Simulation summary

Compound & Space group & System & Method & Atomic volume [Å3/atom] \\
\hline
LaAgO₃ & Ama2, no. 40 & - & PBEsol & 14.7 \\
Sc2FeRuIn2 & Amm2 & +1.2% uniaxial strain along [100] & LDA & 16.9 \\
RbKBr2F2 & Cmcm & +3% biaxial strain in the (100) plane & PBEsol & 26.0 \\
ordered W₀.₈Mo₀.₂C & Amm2, no. 38 & - & PBEsol & 10.3 \\
Pt₄NbW₃ & I4/mmm, no. 139 & - & HSE06 & 15.3 \\
La₂Y₂O₄TeSe & Amm2, no. 38 & (001) plane strained biaxially by -1% & r2SCAN & 19.8 \\
NaAuZn₂Sn & I4mm, no. 107 & - & HISS & 20.8 \\
Ni₂GeS₄ & I4̄2m, no. 121 & - & MACE-MPA-0 (machine-learned potential) & 19.3 \\